Task: estimate the r2SCAN+U result for MnHgTeO$_{6}$ (P312).
Answer: average volume per atom 12.3 A^3/atom

Task: estimate the r2SCAN+rVV10 result for CuSiSbTe (R3m).
Answer: average volume per atom 25.9 A^3/atom